Calculated properties

1. O-vacancy defect near the interface of an amorphous ZrO2 film on amorphous Al2O3, 5.4 Å into the amorphous ZrO2 from interface 1, total charge +2, reaction: H in the O vacancy + H on a nearby anion → the vacancy + H2: r²SCAN + transition-state theory with a kT/h prefactor (remark: one path at one site in one model; not checked against measurements) base-10 logarithm of the zero-point-corrected forward rate in s⁻¹ at 125 °C 9.7, base-10 logarithm of the zero-point-corrected forward rate in s⁻¹ at 400 °C 11.3, log10 of the ZPE-corrected reverse rate constant in s⁻¹ at 125 °C 7.2, log10 of the ZPE-corrected reverse rate constant in s⁻¹ at 400 °C 9.8
2. the aqueous cleavage of the Si-C bond of Si(OH)3-CH3 (a cluster model of a low-k organosilicate) by water, 2 further explicit waters, in pure water, direct path with no adduct: PBE0-D3(BJ)/SMD//B3LYP-D4 (remark: this method missed its lab check) Gibbs free energy barrier at 25 °C (largest rise from the reactants or any preceding minimum) 207.1 kJ/mol, lg(k/s⁻¹) per bond from Eyring theory in pure H2O at 25 °C -23.5